formula	symmetry	functional	bulk elastic modulus [GPa]
LaYCu2O4	P-3m1	MACE-MPA-0 (machine-learned potential)	110